| Crystal | Symmetry | Functional | K0 [GPa] |
|---|---|---|---|
| SnBrF | P2₁2₁2₁, No. 19 | r²SCAN | 12 |
| Gd₂CuMnO₆ | P2₁/m, No. 11 | r2SCAN+U | 176 |